DFT results

rev-vdW-DF2 run on Mo3WSe2Te6 (Pmm2) finished: ΔH_mix relative to Mo₂SeTe₃ (Pmm2) and W₂SeTe₃ (Pmm2) = 3.736 meV atom⁻¹